First-principles data

PET-OMat-S (machine-learned potential) run on In2AlPAs2 in P3m1, v_In⁰ (site 3 of 4), 48-atom cell, from the pure elements finished: defect formation energy = 2.69 eV